compound	space group	functional	result
ScPt2Ge	P63/mmc	DFT-r2SCAN	nearest-neighbour bond length d(Pt–Ge) 2.57 Å; nearest-neighbour bond length d(Sc–Pt) 2.83 Å
Mg2Au8Zn	Immm	DFT-r2SCAN	nearest-neighbour bond length d(Au–Zn) 2.53 Å; nearest-neighbour bond length d(Mg–Au) 2.78 Å; smallest gold–gold separation d_min 2.82 Å
Na4SmTm3Te8	R-3m	r2SCAN+rVV10	nearest-neighbour bond length d(Tm–Te) 3.05 Å; nearest-neighbour bond length d(Sm–Te) 3.11 Å; nearest-neighbour bond length d(Na–Te) 3.16 Å
LaNiPtGa2	P4/nmm	DFT-r2SCAN	nearest-neighbour bond length d(Ni–Ga) 2.41 Å; nearest-neighbour bond length d(Pt–Ga) 2.52 Å; nearest-neighbour bond length d(La–Ni) 3.20 Å
C8H7N3O4	P-1	r2SCAN+rVV10	nearest-neighbour bond length d(H–O) 1.02 Å; nearest-neighbour bond length d(H–N) 1.03 Å; nearest-neighbour bond length d(C–H) 1.08 Å; nearest-neighbour bond length d(C–O) 1.22 Å; nearest-neighbour bond length d(C–N) 1.32 Å
LaP5O14 (lanthanum ultraphosphate)	P1	DFT-r2SCAN	nearest-neighbour bond length d(P–O) 1.46 Å; nearest-neighbour bond length d(La–O) 2.42 Å
GdThPd2	Amm2	DFT-r2SCAN	nearest-neighbour bond length d(Gd–Pd) 2.98 Å; smallest palladium–palladium separation d_min 3.00 Å; nearest-neighbour bond length d(Th–Pd) 3.00 Å
Rb7NaGe8	Pa-3	DFT-r2SCAN	smallest germanium–germanium separation d_min 2.53 Å; nearest-neighbour bond length d(Na–Ge) 2.98 Å; nearest-neighbour bond length d(Rb–Ge) 3.54 Å
Cs3Ga2S4	C2/c	r2SCAN+rVV10	nearest-neighbour bond length d(Ga–S) 2.34 Å; nearest-neighbour bond length d(Cs–S) 3.34 Å
HgBiAs	Cmcm	r2SCAN+rVV10	nearest-neighbour bond length d(Bi–As) 2.87 Å; nearest-neighbour bond length d(Hg–As) 2.90 Å
Pd2Cu5Zn	Pbam	DFT-r2SCAN	smallest copper–copper separation d_min 2.57 Å; nearest-neighbour bond length d(Pd–Zn) 2.57 Å
Fr2PtF6	P-3m1	DFT-r2SCAN	nearest-neighbour bond length d(Pt–F) 1.95 Å; nearest-neighbour bond length d(Fr–F) 3.22 Å
LiPuOSe	P4/nmm	DFT-r2SCAN	nearest-neighbour bond length d(Pu–O) 2.33 Å; nearest-neighbour bond length d(Li–Se) 2.54 Å
NbBO4	I-4	DFT-r2SCAN	nearest-neighbour bond length d(B–O) 1.46 Å; nearest-neighbour bond length d(Nb–O) 1.83 Å
Cs2MnAuBr6	I4/mmm	r2SCAN+U+rVV10	nearest-neighbour bond length d(Mn–Br) 2.51 Å; nearest-neighbour bond length d(Au–Br) 2.59 Å; nearest-neighbour bond length d(Cs–Br) 3.77 Å
CsCrP2SeS6	C2	r2SCAN+rVV10	nearest-neighbour bond length d(P–S) 2.02 Å; nearest-neighbour bond length d(P–Se) 2.29 Å; nearest-neighbour bond length d(Cr–S) 2.42 Å; nearest-neighbour bond length d(Cs–S) 3.57 Å
Nb2WMo8	C2/m	DFT-r2SCAN	smallest molybdenum–molybdenum separation d_min 2.70 Å; nearest-neighbour bond length d(W–Mo) 2.72 Å; nearest-neighbour bond length d(Nb–Mo) 2.74 Å
CsMg(NH)(NH2)	Pnma	DFT-r2SCAN	nearest-neighbour bond length d(N–H) 1.02 Å; nearest-neighbour bond length d(Mg–N) 2.10 Å; nearest-neighbour bond length d(Cs–N) 3.21 Å
Ba2ScO3Br	P4/nmm	DFT-r2SCAN	nearest-neighbour bond length d(Sc–O) 1.96 Å; nearest-neighbour bond length d(Ba–O) 2.63 Å; nearest-neighbour bond length d(Ba–Br) 3.27 Å
tetragonal pentamolybdenum trisilicide	-	DFT-r2SCAN	smallest molybdenum–molybdenum separation d_min 2.45 Å; smallest silicon–silicon separation d_min 2.45 Å; nearest-neighbour bond length d(Mo–Si) 2.53 Å
Hf3Fe2Si3	Cmcm	DFT-r2SCAN	nearest-neighbour bond length d(Fe–Si) 2.28 Å; nearest-neighbour bond length d(Hf–Si) 2.70 Å
ScIr2In	P4/mmm	DFT-r2SCAN	nearest-neighbour bond length d(Ir–In) 2.79 Å; nearest-neighbour bond length d(Sc–Ir) 2.79 Å
NiSnF6	R-3	r2SCAN+U	nearest-neighbour bond length d(Sn–F) 1.97 Å; nearest-neighbour bond length d(Ni–F) 2.00 Å
Mg7In3	C2/m	DFT-r2SCAN	nearest-neighbour bond length d(Mg–In) 3.08 Å; smallest magnesium–magnesium separation d_min 3.13 Å